First-principles data

| compound | functional | remark | result |
|---|---|---|---|
| fully strained (unrelaxed in-plane) epitaxial Au layer on Zn(0001) | rev-vdW-DF2 | the same calculation in r2SCAN+rVV10 missed its lab check on wetting; a layer relaxed to another structure in this method | ΔE per atom for adding monolayer 2 from unstrained bulk metal 0.33 eV; ΔE per atom for adding monolayer 3 from unstrained bulk metal 0.32 eV |
| Mo grown pseudomorphically on the clean (100) surface of cubic TaN | RPBE | the same calculation in r2SCAN+rVV10 missed its lab check on wetting; depends on the slab's thickness, as the crystal is unstable; includes a change of the substrate itself; a soft, vacancy-free slab, unlike the real crystal; the slab's layers can slide, which moves energies by 0.2 eV | ΔE per atom for adding monolayer 2 from unstrained bulk metal -0.57 eV |
| fully strained (unrelaxed in-plane) epitaxial V layer on Au(100) | RPBE | the same calculation in r2SCAN+rVV10 missed its lab check on wetting; a layer relaxed to another structure in this method | ΔE per atom for adding monolayer 2 from unstrained bulk metal -0.09 eV; ΔE per atom for adding monolayer 3 from unstrained bulk metal -0.22 eV |
| fully strained (unrelaxed in-plane) epitaxial Co layer on Ni(100) | RPBE | the same calculation in r2SCAN+rVV10 missed its lab check on wetting; the program warned about an electronic state | ΔE per atom for adding monolayer 2 from unstrained bulk metal -0.03 eV; ΔE per atom for adding monolayer 3 from unstrained bulk metal 0.00 eV |